First-principles data

Calculations on bis(tert-butylimido)bis(dimethylamido)molybdenum adsorbed on a full inhibitor layer of trimethoxy(propyl)silane (bound by Si(nPr)(OMe)3 + H* → SiC5H13O2* + CH4O; 2.8 per nm²), less one molecule per cell, on a-SiO₂ slab with 4.1 surface OH per nm² (1.45 nm² slab cell, gas phase at 10 Pa) with transition-state theory on ωB97M-V//r²SCAN+rVV10 (remark: not checked against measurements; one patch of a glass that a learned potential made; the slab has a lower form; with estimated vibrations) yield a log10(equilibrium coverage) of the molecularly adsorbed species at 250 °C, as a fraction of sites and with reactions neglected of -6.2.